DFT results

Within r²SCAN with a full core hole, an O atom (neighbours In at 2.09 Å (which has 6 O), In at 2.09 Å (6 O), In at 2.16 Å (6 O)) in InGaZnO₄ in a low-density amorphous state at 5.53 g/cm³ (quenched structure 3, no defects, broadening of 1 eV, energy axis shifted so the ZnO peak matches experiment) (remark: not checked against measurements; a learned potential made the glass) is found to have an absolute height of the 1st of 3 peaks in the oxygen K-edge absorption spectrum of 1.35 Mb, a cross section at the 2nd of 3 maxima in the O K-edge NEXAFS of 0.83 Mb and a peak absorption cross section σ_peak at the oxygen K edge (3rd peak out of 3) of 0.39 Mb.